Within GGA-PBEsol, a single Cu adatom on the Ta_0.75W_0.25 top layer of Ta(110) (remark: not checked against measurements; the added element's arrangement is assumed) is found to have a hopping diffusion barrier E_hop along the lowest-barrier direction of 0.527 eV.
A surface Hf atom (bonded to 6 O, and to N of the adsorbate; 3.2 Å below the adsorbate-free surface's top heavy atom) beside intact adsorbed pyridine on amorphous HfO₂ with a surface OH density of 6.7 nm⁻² (at a coverage of 0.84/nm²) was studied in r2SCAN ΔSCF on r2SCAN+rVV10 geometries (remark: its lab check passed, but had no case like this; one small patch, and a learned potential made the glass; less sure for a transition metal in a compound), where its Hf 4f7/2 BE shift from the substrate signal equals 0.25 eV, its initial-state contribution to the Hf 4f7/2 core-level shift relative to the substrate peak equals 0.19 eV and its Hf 4f7/2 core-level shift from the substrate line (final-state part only) equals 0.06 eV.